Within r2SCAN, WGeSi in C2/m (+1.2% biaxial strain in the (010) plane) is found to have a V/N of 15 Å3/atom.